DFT results

| formula | symmetry | case | functional | result |
|---|---|---|---|---|
| GaBP2 | P3m1 | +1.6% biaxial strain in the (11-20) plane, other dimensions held | HSE06 | calculated E_gap 0.93 eV |
| ordered Sn0.5Ge3.5C | I-4m2 | +0.75% uniaxial strain along [100] | GFN1-xTB (tight binding) | mean atomic volume 20.0 Å3/atom |
| Ni8Zr | I4/mmm | on the lattice of ZrIr8 | r2SCAN | average nearest-neighbor distance 2.664 angstrom; average distance from the Ni site to its 12 nearest neighbors 2.756 angstrom |
| As3Cd2KMg2 | R-3m | - | PBEsol | formation enthalpy -0.41 eV atom⁻¹ |